Cd<sub>5</sub>Hg<sub>7</sub>S<sub>10</sub>Se<sub>2</sub> in Pm, monoclinic by r2SCAN => ΔH<sub>mix</sub> relative to Cd<sub>6</sub>S<sub>5</sub>Se (R3m) and Hg<sub>6</sub>S<sub>5</sub>Se (R3m) 3.138 meV/atom